{"compound": "Zn3Hg3Se5Te", "space_group": "P3m1", "method": "SG4", "softest optical mode frequency at q = 0 (negative if unstable) [1/cm]": 16.27}
{"compound": "Ti4GeC2Se", "space_group": "P-6m2", "method": "PET-MAD-S 1.6 (machine-learned potential)", "softest optical mode frequency at q = 0 (negative if unstable) [1/cm]": 101.3}
{"compound": "Hf3Mn2Pd", "space_group": "P4/mmm", "method": "SevenNet-0 (machine-learned potential)", "softest optical mode frequency at q = 0 (negative if unstable) [1/cm]": 46.51}
{"compound": "In6PAs5", "space_group": "C222", "method": "PET-MAD-S 1.6 (machine-learned potential)", "softest optical mode frequency at q = 0 (negative if unstable) [1/cm]": 51.77}
{"compound": "Mn2CoNi9", "space_group": "P4/mmm", "method": "MACE-MPA-0 (machine-learned potential)", "softest optical mode frequency at q = 0 (negative if unstable) [1/cm]": 104.5}
{"compound": "L10 FeNi", "system": "P = 8 GPa", "method": "EAM (force field)", "softest optical mode frequency at q = 0 (negative if unstable) [1/cm]": 403.6}
{"compound": "ScHf2Ru9", "space_group": "R-3m", "method": "MACE-MPA-0 (machine-learned potential)", "softest optical mode frequency at q = 0 (negative if unstable) [1/cm]": -74.92}
{"compound": "PtPd6Au", "space_group": "P4/mmm", "method": "EAM (force field)", "softest optical mode frequency at q = 0 (negative if unstable) [1/cm]": 77.46}